First-principles data

α-cristobalite SiO2(101) surface with 4.9 single silanol groups per nm², band of the O-H stretch of OH bonded to Hf (the 3rd highest in wavenumber of 3 such; one mode per cell) at the reacting site after the step O-Hf(NEtMe)(OH)2* + H2O → O-Hf(OH)3* + HNEtMe (earlier: Hf(NEtMe)4 binds at O-H and loses NEtMe as HNEtMe, then H2O replaces the grafted group's NEtMe with OH, releasing HNEtMe (twice)), slab model with a cell area of 1.6 nm² by GGA-PBEsol (remark: the product may have lower forms) => d_avg of the bonds involved in the stretching mode 0.973 Å